DFT results

| Formula | Symmetry | Case | Method | Remark | Result | experiment |
|---|---|---|---|---|---|---|
| SrAg2Si2 | I4/mmm | at 3 GPa | LDA | - | near-Fermi-level density of states (DOS, window half-width ≈ 0.2 eV) 0.274 states/eV per atom | - |
| cubic Au1 Cu1 Ni1 Zn1 | No. 216 | - | PBEsol | - | near-Fermi-level density of states (DOS, window half-width ≈ 0.2 eV) 0.443 states/eV per atom; average Fermi velocity 7.475 10⁵ m/s | - |
| cubic Mn1 Zn1 | No. 221 | - | PBEsol | - | near-Fermi-level density of states (DOS, window half-width ≈ 0.2 eV) 0.511 states/eV per atom; average Fermi velocity 3.078 10⁵ m/s; DOS spin polarization near E_F -49.77 %; C12 129.4 GPa; C44 122.5 GPa; maximum spin magnetic moment on a single atom 2.798 Bohr magnetons | Mn0.50Zn0.50 (alloy, β1, CsCl type, Pm-3m): ordered moment 3.4 μB (for Mn, canted, total Mn moment, neutron diffraction) |
| TaNbN2 | Imm2 | +2% uniaxial strain along [001] | PBE | doubtful | near-Fermi-level density of states (DOS, window half-width ≈ 0.2 eV) 0.064 states/eV per atom | - |
| cubic Laves phase MgZn2 | - | -2% isotropic strain within the (001) plane | PBE | - | near-Fermi-level density of states (DOS, window half-width ≈ 0.2 eV) 0.235 states/eV per atom; half-trace of the in-plane stress tensor (compression negative) -2.994 GPa | - |
| Ti2TaNbN4 | P2/m | +2.4% shear strain between [001] and [010] | PBE | - | near-Fermi-level density of states (DOS, window half-width ≈ 0.2 eV) 0.445 states/eV per atom; strain-induced change in total energy 2.904 meV atom⁻¹; shear component of the stress tensor 3.856 GPa | - |
| orthorhombic Cu | No. 63 | - | PBE+D3(BJ) | - | near-Fermi-level density of states (DOS, window half-width ≈ 0.2 eV) 0.276 states/eV per atom; average Fermi velocity 10.09 10⁵ m/s | - |
| hexagonal Bi1 Ni2 Sn1 | No. 187 | same cell size and shape as Cu2SnBi | PBEsol | - | near-Fermi-level density of states (DOS, window half-width ≈ 0.2 eV) 0.620 states/eV per atom; orientationally averaged unscreened plasma frequency 5.743 eV; unscreened plasma energy in the basal plane 6.366 eV; intraband plasma energy for polarisation parallel to the c axis 4.232 eV; directionally averaged resistivity–mean free path product 10.10 10⁻¹⁶ Ω m²; basal-plane resistivity scaling figure of merit (ρ_0λ) 8.289 10⁻¹⁶ Ω m² | - |
| rhombohedral N5 Ti3 V2 | No. 166 | 15 GPa | PBEsol | doubtful | near-Fermi-level density of states (DOS, window half-width ≈ 0.2 eV) 0.465 states/eV per atom | - |
| rhombohedral Ag1 Cu1 Ni4 Sn2 | No. 166 | +1.6% isotropic strain within the (0001) plane | PBE | - | near-Fermi-level density of states (DOS, window half-width ≈ 0.2 eV) 0.577 states/eV per atom; strain-induced change in total energy 5.737 meV atom⁻¹; half-trace of the in-plane stress tensor (compression negative) 4.019 GPa | - |
| rhombohedral Cd2 F1 N1 | No. 166 | - | RPBE | - | near-Fermi-level density of states (DOS, window half-width ≈ 0.2 eV) 0.126 states/eV per atom | - |
| cubic F6 Nb1 Zr1 | No. 225 | -3% isotropic strain within the (001) plane | PBEsol | - | near-Fermi-level density of states (DOS, window half-width ≈ 0.2 eV) 0.869 states/eV per atom; strain-induced change in total energy 32.17 meV atom⁻¹; half-trace of the in-plane stress tensor (compression negative) -10.27 GPa | - |